Calculated properties

Crystal & Symmetry & Method & Result \\
\hline
Ag2CuAsO4 & P1 & DFT-r2SCAN & hole mass (at 12° from the normal to the bc plane) 1.9 m_e; hole mass (at 33° from the normal to the ac plane) 4.0 m_e; hole mass (at 32° from c) 12 m_e \\
trigonal Na$_3$MoP$_2$O$_8$ & P$\bar{3}$m1 & r2SCAN+U & hole mass (in the ab plane) 1.9 m_e \\